Simulation summary

## gaseous Lu(OH)3⁻, doublet, anion of: trihydroxolutetium
ωB97X-D3(BJ) results
Hirshfeld charge on the Lu atom: 0.14 e
Hirshfeld charge on each hydroxo ligand: -0.38 e
Hirshfeld spin population on the Lu atom: 0.94
Hirshfeld spin population on each hydroxo ligand: 0.02

## gaseous LuH3, name: lutetium trihydride
ωB97X-D3(BJ) results
Hirshfeld charge on the Lu atom: 0.78 e
Hirshfeld charge on each H atom: -0.26 e

## gaseous LuBr3, name: lutetium tribromide
ωB97X-D3(BJ) results
Hirshfeld charge on the Lu atom: 0.75 e
Hirshfeld charge on each Br atom: -0.25 e

## gaseous LuOCl⁺, doublet, cation of: chlorooxolutetium
ωB97X-D3(BJ) results
Hirshfeld charge on the Lu atom: 1.37 e
Hirshfeld charge on the O atom: -0.23 e
Hirshfeld charge on the Cl atom: -0.14 e
Hirshfeld spin population on the Lu atom: 0.05
Hirshfeld spin population on the O atom: 0.92
Hirshfeld spin population on the Cl atom: 0.02

## gaseous LuCl3, name: lutetium trichloride
ωB97X-D3(BJ) results
Hirshfeld charge on the Lu atom: 0.84 e
Hirshfeld charge on each Cl atom: -0.28 e

## gaseous LuF3⁻, doublet, anion of: lutetium trifluoride
ωB97X-D3(BJ) results
Hirshfeld charge on the Lu atom: 0.23 e
Hirshfeld charge on each F atom: -0.41 e
Hirshfeld spin population on the Lu atom: 0.96
Hirshfeld spin population on each F atom: 0.01